Formula, Case, Method, Remark, Result
"m-Hf₀.₅Zr₀.₅O₂ (011) slab in vacuum (P21/c, 8 cation layers)", "Hf and Zr in alternate planes, 2×1 cell, bare", one-shot HSE06 on r²SCAN+rVV10 orbitals and geometries, not checked against measurements, surface formation energy (mean of both faces) 1.55 J m⁻²; relative energy ΔE referenced to monoclinic P21/c bulk 453.6 meV per cation
unsupported (101) nanosheet comprising 12 cationic layers of orthorhombic Pca21-HfO₂, "polar axis c, with 1 × (F⁻ added on the positive face and O replaced by F on the negative face) per 36 Å² cell", r²SCAN on r²SCAN+rVV10 geometries, not checked against measurements, "surface formation energy (mean of both faces, relative to the crystal and free HF and H2O at 0 K) 1.13 J m⁻²; energy with respect to the bulk monoclinic (P21/c) phase and isolated HF and H₂O molecules at 0 K 275.6 meV per cation; polymorph energy of the bulk from which the slab was cut, measured from the monoclinic (P21/c) bulk 61.7 meV per cation; total-energy change from the pristine slab per charge pair introduced at the surfaces, with HF as reactant and H₂O as product (negative = exothermic) -5.010 eV; vacuum level difference between the polar faces (positive minus negative) -0.41 eV"